Simulation summary

Calculations on adsorbed HCHO on bare Co(0001) (undissociated, 1.19 molecules/nm²) with r2SCAN+rVV10 yield an energy cost of deforming the surface to its adsorbed geometry of 0.15 eV, a molecular deformation energy on adsorption of 1.32 eV, an interaction energy between the distorted adsorbate and distorted surface of -2.83 eV, a change in nonlocal dispersion energy on adsorption of -0.24 eV, a ΔE$_{ZPE}$ on adsorption of 0.08 eV and an ω$_{max}$ of the adsorbate (harmonic) of 3145 cm^-1.
With r2SCAN+rVV10, we obtain for N$_2$H$_4$ on amorphous Al$_2$O$_3$ bearing 7.2 nm⁻² F (undissociated, 0.90 molecules/nm²) (remark: one small patch, and a learned potential made the glass; the surface is metastable, as it has a lower form) an energy cost of deforming the surface to its adsorbed geometry of 0.44 eV, a molecular deformation energy on adsorption of 0.01 eV, an interaction energy between the distorted adsorbate and distorted surface of -2.34 eV, a change in nonlocal dispersion energy on adsorption of -0.16 eV, a ΔE$_{ZPE}$ on adsorption of 0.11 eV and an ω$_{max}$ of the adsorbate (harmonic) of 3536 cm^-1.
With r2SCAN+rVV10, we obtain for RuCp2 adsorbed on β-Si3N4(0001) with 6.0 OH and 6.0 NH per nm² (undissociated, 0.67 molecules/nm²) (remark: the surface is metastable, as it has a lower form) an energy cost of deforming the surface to its adsorbed geometry of 0.17 eV, a molecular deformation energy on adsorption of 0.05 eV, an interaction energy between the distorted adsorbate and distorted surface of -0.86 eV and a change in nonlocal dispersion energy on adsorption of -0.42 eV.
Calculations on BF$_3$ on clean MgO(100) (undissociated, 0.71 molecules/nm²) with r2SCAN+rVV10 yield an energy cost of deforming the surface to its adsorbed geometry of 0.56 eV, a molecular deformation energy on adsorption of 2.12 eV, an interaction energy between the distorted adsorbate and distorted surface of -4.99 eV, a change in nonlocal dispersion energy on adsorption of -0.20 eV, a ΔE$_{ZPE}$ on adsorption of 0.04 eV and an ω$_{max}$ of the adsorbate (harmonic) of 1135 cm^-1.
Calculations on atomic Cl adsorbed on α-quartz SiO2(0001) with 9.7 geminal silanols per nm² (coverage 0.70 per nm²) with r2SCAN+rVV10 yield an energy cost of deforming the surface to its adsorbed geometry of 0.21 eV, an interaction energy between the distorted adsorbate and distorted surface of -0.63 eV, a change in nonlocal dispersion energy on adsorption of -0.10 eV, a ΔE$_{ZPE}$ on adsorption of 0.02 eV and an ω$_{max}$ of the adsorbate (harmonic) of 158 cm^-1.
Calculations on (3-dimethylaminopropyl)dimethylindium adsorbed on bare amorphous InGaZnO4 (undissociated, 0.86 molecules/nm²) with r2SCAN+rVV10 (remark: partly dissociated, with a bond stretched by over 18%; one small patch, and a learned potential made the glass; at best metastable, as a reacted form is lower in r2SCAN+rVV10) yield an energy cost of deforming the surface to its adsorbed geometry of 1.39 eV, a molecular deformation energy on adsorption of 3.46 eV, an interaction energy between the distorted adsorbate and distorted surface of -6.98 eV and a change in nonlocal dispersion energy on adsorption of -0.58 eV.
With r2SCAN+rVV10, we obtain for SiH$_4$ on clean NiAl(110) (undissociated, 1.08 molecules/nm²) (remark: partly dissociated, with a bond stretched by over 18%) an energy cost of deforming the surface to its adsorbed geometry of 0.45 eV, a molecular deformation energy on adsorption of 2.07 eV, an interaction energy between the distorted adsorbate and distorted surface of -3.70 eV, a change in nonlocal dispersion energy on adsorption of -0.23 eV, a ΔE$_{ZPE}$ on adsorption of -0.01 eV and an ω$_{max}$ of the adsorbate (harmonic) of 2160 cm^-1.
With r2SCAN+rVV10, we obtain for trifluoroacetylacetone (enol) adsorbed on Si(100)-(2×1), with one OH and one H on each dimer, and every OH on the same side of the row (coverage 0.85 per nm², intact) (remark: at best metastable, as a reacted form is lower in r2SCAN+rVV10) an energy cost of deforming the surface to its adsorbed geometry of 0.06 eV, a molecular deformation energy on adsorption of 0.03 eV, an interaction energy between the distorted adsorbate and distorted surface of -0.76 eV and a change in nonlocal dispersion energy on adsorption of -0.30 eV.
Calculations on SiH3(NiPr2) adsorbed on fluorinated monoclinic HfO2(-111), with 18.3 F per nm² (coverage 0.76 per nm², intact) with r2SCAN+rVV10 (remark: the surface is metastable, as it has a lower form; a bond of the surface opens) yield an energy cost of deforming the surface to its adsorbed geometry of 0.32 eV, a molecular deformation energy on adsorption of 0.13 eV, an interaction energy between the distorted adsorbate and distorted surface of -1.36 eV and a change in nonlocal dispersion energy on adsorption of -0.48 eV.
Calculations on Ti(NMe2)4 adsorbed on Ge(100)-(2×1), with one Cl on each dimer atom (undissociated, 0.78 molecules/nm²) with r2SCAN+rVV10 (remark: the gap nearly closes, so it's sensitive to the cell and method; at best metastable, as a reacted form is lower in r2SCAN+rVV10) yield an energy cost of deforming the surface to its adsorbed geometry of 0.01 eV, a molecular deformation energy on adsorption of 0.03 eV, an interaction energy between the distorted adsorbate and distorted surface of -0.65 eV and a change in nonlocal dispersion energy on adsorption of -0.45 eV.
Calculations on HexSH adsorbed on 4H-SiC(0001), with one OH on each top Si atom (coverage 0.56 per nm², intact) with r2SCAN+rVV10 (remark: an idealized termination) yield an energy cost of deforming the surface to its adsorbed geometry of 0.06 eV, a molecular deformation energy on adsorption of 0.01 eV, an interaction energy between the distorted adsorbate and distorted surface of -0.69 eV and a change in nonlocal dispersion energy on adsorption of -0.42 eV.
Calculations on HfCl$_4$ adsorbed at the hydroxylated (001) surface of anatase TiO$_2$, with a terminal OH density of 4.7 nm⁻² (undissociated, 0.78 molecules/nm²) with r2SCAN+rVV10 (remark: the real surface's reconstruction is left out) yield an energy cost of deforming the surface to its adsorbed geometry of 3.57 eV, a molecular deformation energy on adsorption of 2.65 eV, an interaction energy between the distorted adsorbate and distorted surface of -7.76 eV, a change in nonlocal dispersion energy on adsorption of -0.68 eV, a ΔE$_{ZPE}$ on adsorption of 0.03 eV and an ω$_{max}$ of the adsorbate (harmonic) of 375 cm^-1.
With r2SCAN+rVV10, we obtain for AlCl3 adsorbed at a hydroxylated β-Ga2O3(010) surface with 5.8 singly coordinated and 5.8 bridging OH per nm² (coverage 0.73 per nm², intact) (remark: at best metastable, as a reacted form is lower in r2SCAN+rVV10) an energy cost of deforming the surface to its adsorbed geometry of 2.04 eV, a molecular deformation energy on adsorption of 3.20 eV, an interaction energy between the distorted adsorbate and distorted surface of -7.90 eV, a change in nonlocal dispersion energy on adsorption of -0.54 eV, a ΔE$_{ZPE}$ on adsorption of 0.05 eV and an ω$_{max}$ of the adsorbate (harmonic) of 468 cm^-1.
With r2SCAN+rVV10, we obtain for H2O adsorbed on bare Mo(110) (coverage 0.89 per nm², intact) (remark: at best metastable, as a reacted form is lower in r2SCAN+rVV10) an energy cost of deforming the surface to its adsorbed geometry of 0.06 eV, a molecular deformation energy on adsorption of 0.01 eV, an interaction energy between the distorted adsorbate and distorted surface of -0.87 eV, a change in nonlocal dispersion energy on adsorption of -0.14 eV, a ΔE$_{ZPE}$ on adsorption of 0.07 eV and an ω$_{max}$ of the adsorbate (harmonic) of 3763 cm^-1.
With r2SCAN+rVV10, we obtain for W(NtBu)2(NMe2)2 adsorbed on bare bixbyite In2O3(111) (undissociated, 0.56 molecules/nm²) an energy cost of deforming the surface to its adsorbed geometry of 0.43 eV, a molecular deformation energy on adsorption of 1.54 eV, an interaction energy between the distorted adsorbate and distorted surface of -4.70 eV and a change in nonlocal dispersion energy on adsorption of -1.13 eV.
With r2SCAN+rVV10, we obtain for Si$_2$Cl$_6$ adsorbate on hydroxylated hexagonal wurtzite ZnO(10-10) with surface densities of 3.0 nm⁻² terminal OH, 3.0 nm⁻² bridging OH and 3.0 nm⁻² H$_2$O (undissociated, 0.75 molecules/nm²) (remark: at best metastable, as a reacted form is lower in r2SCAN+rVV10; a bond of the surface opens) an energy cost of deforming the surface to its adsorbed geometry of 2.41 eV, a molecular deformation energy on adsorption of 2.36 eV, an interaction energy between the distorted adsorbate and distorted surface of -6.07 eV and a change in nonlocal dispersion energy on adsorption of -0.69 eV.
Calculations on SiCl4 adsorbed on bare Au(111) (coverage 0.86 per nm², intact) with r2SCAN+rVV10 (remark: the real surface's reconstruction is left out) yield an energy cost of deforming the surface to its adsorbed geometry of 0.00 eV, a molecular deformation energy on adsorption of 0.00 eV, an interaction energy between the distorted adsorbate and distorted surface of -0.56 eV, a change in nonlocal dispersion energy on adsorption of -0.41 eV, a ΔE$_{ZPE}$ on adsorption of 0.01 eV and an ω$_{max}$ of the adsorbate (harmonic) of 615 cm^-1.
Calculations on neopentane adsorbed on bare Cu(111) (undissociated, 1.14 molecules/nm²) with r2SCAN+rVV10 yield an energy cost of deforming the surface to its adsorbed geometry of 0.00 eV, a molecular deformation energy on adsorption of 0.01 eV, an interaction energy between the distorted adsorbate and distorted surface of -0.45 eV and a change in nonlocal dispersion energy on adsorption of -0.34 eV.
Calculations on SiMe3(NMe2) adsorbed on bare GaN(10-10) (undissociated, 1.01 molecules/nm²) with r2SCAN+rVV10 (remark: at best metastable, as a reacted form is lower in r2SCAN+rVV10) yield an energy cost of deforming the surface to its adsorbed geometry of 0.32 eV, a molecular deformation energy on adsorption of 0.39 eV, an interaction energy between the distorted adsorbate and distorted surface of -2.44 eV and a change in nonlocal dispersion energy on adsorption of -0.58 eV.
Calculations on adsorbed CH$_4$ on bare Pd(111) (undissociated, 0.95 molecules/nm²) with r2SCAN+rVV10 yield an energy cost of deforming the surface to its adsorbed geometry of 0.00 eV, a molecular deformation energy on adsorption of 0.00 eV, an interaction energy between the distorted adsorbate and distorted surface of -0.25 eV, a change in nonlocal dispersion energy on adsorption of -0.14 eV, a ΔE$_{ZPE}$ on adsorption of 0.00 eV and an ω$_{max}$ of the adsorbate (harmonic) of 3129 cm^-1.
With r2SCAN+rVV10, we obtain for SiMe2Cl2 adsorbed on TiN(111), with a full layer of NH in the places of the next N (undissociated, 1.08 molecules/nm²) (remark: an idealized termination) an energy cost of deforming the surface to its adsorbed geometry of 0.04 eV, a molecular deformation energy on adsorption of 0.00 eV, an interaction energy between the distorted adsorbate and distorted surface of -0.51 eV and a change in nonlocal dispersion energy on adsorption of -0.35 eV.
With r2SCAN+rVV10, we obtain for Ti(OiPr)4 adsorbed on bare C54-TiSi2(001) (undissociated, 0.64 molecules/nm²) (remark: the thin slab distorts; the surface is metastable, as it has a lower form) an energy cost of deforming the surface to its adsorbed geometry of 0.49 eV, a molecular deformation energy on adsorption of 3.31 eV, an interaction energy between the distorted adsorbate and distorted surface of -7.66 eV and a change in nonlocal dispersion energy on adsorption of -1.20 eV.
With r2SCAN+rVV10, we obtain for CO$_2$ on clean AlN(10-10) (undissociated, 1.08 molecules/nm²) an energy cost of deforming the surface to its adsorbed geometry of 1.46 eV, a molecular deformation energy on adsorption of 2.80 eV, an interaction energy between the distorted adsorbate and distorted surface of -7.01 eV, a change in nonlocal dispersion energy on adsorption of -0.21 eV, a ΔE$_{ZPE}$ on adsorption of 0.06 eV and an ω$_{max}$ of the adsorbate (harmonic) of 1519 cm^-1.
Calculations on Pt(MeCp)Me3 adsorbed on Ru(0001), with a full layer of H in fcc hollows (undissociated, 0.99 molecules/nm²) with r2SCAN+rVV10 yield an energy cost of deforming the surface to its adsorbed geometry of 0.00 eV, a molecular deformation energy on adsorption of 0.01 eV, an interaction energy between the distorted adsorbate and distorted surface of -0.74 eV and a change in nonlocal dispersion energy on adsorption of -0.55 eV.
With r2SCAN+rVV10, we obtain for CO adsorbed on bare hexagonal La2O3(0001) (coverage 0.83 per nm², intact) an energy cost of deforming the surface to its adsorbed geometry of 0.01 eV, a molecular deformation energy on adsorption of 0.00 eV, an interaction energy between the distorted adsorbate and distorted surface of -0.32 eV, a change in nonlocal dispersion energy on adsorption of -0.10 eV, a ΔE$_{ZPE}$ on adsorption of 0.03 eV and an ω$_{max}$ of the adsorbate (harmonic) of 2186 cm^-1.